First-principles data

| formula | symmetry | system | method | remark | result |
|---|---|---|---|---|---|
| MoW3Ge2Si6 | Imm2, No. 44 | Zn(Si) defect (next to 2 Ge, 3 Si and 5 W), 16.7% Zn substitution | PBE | - | electronic DOS in a window of about ±0.4 eV centered on the Fermi energy 0.335 states/eV per atom |
| ZrHfCN | P3m1, No. 156 | S(N) defect, 1-in-9 replacement | PBEsol | - | electronic DOS in a window of about ±0.4 eV centered on the Fermi energy 0.312 states/eV per atom |
| SnGe5Si2 | R3m, No. 160 | Sb(Si) defect (next to 1 Si and 3 Sn), 12.5% Sb substitution | LDA | - | electronic DOS in a window of about ±0.4 eV centered on the Fermi energy 0.113 states/eV per atom |
| Co7Fe | P4/mmm, No. 123 | Au(Co) defect (site 2 of 4), 7.14% Au substitution | PBEsol | - | electronic DOS in a window of about ±0.4 eV centered on the Fermi energy 1.153 states/eV per atom; near-E_F spin polarization -56.67 %; total spin moment m_s of the cell 26.04 μB; highest spin magnetic moment among all atomic sites 2.474 μB |
| D022 tantalum trialuminide | I4/mmm, No. 139 | Zn(Al) defect (site 1 of 2), 2.08% Zn substitution | PBEsol | - | electronic DOS in a window of about ±0.4 eV centered on the Fermi energy 0.189 states/eV per atom |
| RhLi | P-6m2, No. 187 | - | TPSS | doubtful | electronic DOS in a window of about ±0.4 eV centered on the Fermi energy 0.653 states/eV per atom |
| SrTl | P4/mmm | under +2.4% of biaxial strain in the (001) plane | PBE | - | electronic DOS in a window of about ±0.4 eV centered on the Fermi energy 0.573 states/eV per atom |
| Ag2As2S3Te2Se | Cm, No. 8 | - | PBEsol | - | electronic DOS in a window of about ±0.4 eV centered on the Fermi energy 0.242 states/eV per atom |
| PdTi4Zr3Si8 | Pm, No. 6 | - | PBE | - | electronic DOS in a window of about ±0.4 eV centered on the Fermi energy 0.538 states/eV per atom |
| Pb3Na | Pm-3m, No. 221 | In(Pb) defect, 8.33% In substitution | LDA | - | electronic DOS in a window of about ±0.4 eV centered on the Fermi energy 0.438 states/eV per atom |
| L12 PtPd3 | Pm-3m, No. 221 | - | PBE | doubtful | electronic DOS in a window of about ±0.4 eV centered on the Fermi energy 1.606 states/eV per atom |
| Al8Cu3Pt | C222, No. 21 | neutral V(Al) defect (next to 11 Al, 2 Cu and 2 Pt), 36 atoms/cell | PBEsol | - | electronic DOS in a window of about ±0.4 eV centered on the Fermi energy 0.378 states/eV per atom |